rhombohedral Cd$_{2}$GeI$_{6}$ [R$\bar{3}$m] was studied in optB86b-vdW, where its magnetic moment per atom equals 0.0 μB/atom. Within r²SCAN, monoclinic Pb$_{2}$(SO$_{3}$)(SO$_{4}$) [Pm] is found to have a magnetic moment per atom of 0.0 μB/atom. covellite copper monosulfide [P6$_{3}$/mmc] was studied in r²SCAN, where its magnetic moment per atom equals 0.0 μB/atom. tetragonal SrPbO$_{2}$F$_{2}$ [P$\bar{4}$m2] was studied in r²SCAN, where its magnetic moment per atom equals 0.0 μB/atom. Within r²SCAN, tetragonal lanthanum dialuminide (LaAl$_{2}$) [P4/nmm] is found to have a magnetic moment per atom of 0.3 μB/atom. Within GGA-PBE, tetragonal CsIrSn [P4/nmm] is found to have a magnetic moment per atom of 0.0 μB/atom. Within r²SCAN, rhombohedral Li$_{2}$OsO$_{5}$ [R32] is found to have a magnetic moment per atom of 0.0 μB/atom. Within r²SCAN+rVV10, orthorhombic Na$_{3}$TlI$_{4}$ [Cmmm] is found to have a magnetic moment per atom of 0.0 μB/atom. CaAl2ThO6 [Pmc21] was studied in r²SCAN, where its magnetic moment per atom equals 0.0 μB/atom. Within GGA-PBEsol, orthorhombic aluminium arsenate (AlAsO$_{4}$) [Cmcm] is found to have a magnetic moment per atom of 0.0 μB/atom. Within r²SCAN+rVV10, spinel cadmium indate [Fd$\bar{3}$m] is found to have a magnetic moment per atom of 0.0 μB/atom. orthorhombic LaMo$_{2}$As$_{2}$ [Immm] was studied in r²SCAN, where its magnetic moment per atom equals 0.0 μB/atom. LiCaGaF6 [P-31c] was studied in r²SCAN, where its magnetic moment per atom equals 0.0 μB/atom. Within r²SCAN+rVV10, tetragonal Sc$_{2}$Pd$_{2}$Hg [P4mm] is found to have a magnetic moment per atom of 0.0 μB/atom. orthorhombic lanthanum nitride (LaN) [Imm2] was studied in r²SCAN, where its magnetic moment per atom equals 0.0 μB/atom. Within r²SCAN, half-Heusler LaPdBi is found to have a magnetic moment per atom of 0.0 μB/atom.